Simulation summary

SrMg2Rh in R3m by HSE06 (remark: doubtful: it includes the strain energy of another functional's geometry) => formation energy -0.30 eV per atom
Pt3CuAl2 in P4/mmm by r2SCAN+SOC (remark: doubtful: it includes the strain energy of another functional's geometry) => formation energy -0.78 eV per atom
Ni6In2N in Fm-3m by PBEsol => formation energy -0.16 eV per atom
CaCuBi in F-43m by PBEsol => formation energy -0.49 eV per atom
chalcopyrite CdSnP2 in I-42d by r2SCAN => formation energy -0.17 eV per atom; vs measured: formation enthalpy -89.8 kJ/mol, or -0.233 eV/atom
In2Al3P4As in Imm2 by PBEsol => formation energy -0.40 eV per atom
LiCuGa2Se4 in I-42m by rSCAN (remark: doubtful: it includes the strain energy of another functional's geometry) => formation energy -0.80 eV per atom
Lu3In5 in Cmmm by PBEsol => formation energy -0.41 eV per atom
LaNi2BiAs in P4/nmm by SevenNet-l3i5 (machine-learned potential) => formation energy -0.64 eV per atom
Li4MgZnCd2As4 in I-42m by PBEsol => formation energy -0.54 eV per atom
LaIrGe2 in Cmcm by PBEsol => formation energy -0.84 eV per atom
bixbyite In2O3 in Ia-3 by PBEsol => formation energy -1.65 eV per atom; vs measured: formation enthalpy -927.4 kJ/mol (298 K)
NbMo3W2CN5 in Pm by r2SCAN+SOC (remark: doubtful: it includes the strain energy of another functional's geometry) => formation energy -0.49 eV per atom
In2PAs in P-6m2 by HSE06 (remark: doubtful: it includes the strain energy of another functional's geometry) => formation energy 0.00 eV per atom
La3Pt2NiIn3 in P-62m by LDA (remark: doubtful: it includes the strain energy of another functional's geometry) => formation energy -0.83 eV per atom
VTeSe4 in P-1 by TM (remark: doubtful: it includes the strain energy of another functional's geometry) => formation energy -0.36 eV per atom